DFT results

With r²SCAN, we obtain for Al-site Si neighboring H in an interstitial position in theta-aluminium oxide (charge 0, C1 symmetry, atom: the defect's H, with 1 Si and 1 Al as neighbours) a bond angle Si-H-Al of 108 degrees.